First-principles data

TlBaF5 [Pbcm] / DFT-HSE06 / calculated band gap: 4.89 eV